| formula | case | functional | remark | Sm doping energy relative to bixbyite Sm2O3 as reactant and monoclinic ZrO2 as product [eV per Sm] | dopant-induced shift in the vacuum-level step ΔE_vac (dopant side minus far side) [eV] |
|---|---|---|---|---|---|
| free-standing (101) slab of tetragonal (P42/nmc) ZrO2 with 6 cation layers | indexed on a 3.6 × 3.6 × 5.2 Å cell, bare, doped with 2 Sm for Zr and 1 O vacancy per 45 Å² cell, dopants in the outermost cation layer | PBEsol on r²SCAN+rVV10 geometries | not checked against measurements | -0.779 | -0.59 |